Simulation summary

At the transition-state theory on PBEsol with r²SCAN+rVV10's prefactor level, an isolated Sn adatom at the B-type step (triangular microfacet) on Ir(111) (remark: the same calculation in r2SCAN+rVV10 missed its lab check on barriers) shows a hopping rate per path along the step edge, at its foot, at 25 °C of 16000 s⁻¹, a hopping rate per path along the step edge, at its foot, at 100 °C of 660000 s⁻¹, a hopping rate per path along the step edge, at its foot, at 250 °C of 4.4e+07 s⁻¹ and a hopping rate per path along the step edge, at its foot, at 400 °C of 4.6e+08 s⁻¹.